{"compound": "Li2NbSe2Br", "space_group": "P63/mmc", "method": "r2SCAN+rVV10, harmonic", "lowest optical phonon at Γ (negative if imaginary) by r2SCAN [cm⁻¹]": 34, "highest phonon at Γ without the LO shift by r2SCAN [cm⁻¹]": 413, "lowest phonon among the waves that double the cell (negative if imaginary) by r2SCAN [cm⁻¹]": 21, "most imaginary phonon (negative, or 0 if there is none) by r2SCAN [cm⁻¹]": 0, "top of the phonon spectrum by r2SCAN [cm⁻¹]": 413, "mean phonon frequency by r2SCAN [cm⁻¹]": 199}